With DD-PBE0 on HSE06 geometries, we obtain for Li on Zn's site next to W on In's site in InGaZnO4 (P2/m) (Ga and Zn ordered in rows, charge +1, spin 1/2, on the In site with 6 O at a mean 2.19 Å, about C1 symmetry, nucleus: In with 6 O at 2.13 to 2.29 Å, 3.34 Å from the atom with the most spin) (remark: sensitive to the k-mesh) a CQ(¹¹⁵In) of 173 MHz and a site spin magnetisation (Voronoi-cell integration) of 0.017 electrons.